Computed values

SrNbNiAs2 (I-4m2) by r2SCAN meta-GGA -> formation enthalpy -0.78 eV atom⁻¹
MnFeB2 (manganese iron boride) (Pmn21, #31) by r2SCAN meta-GGA -> formation enthalpy -0.36 eV atom⁻¹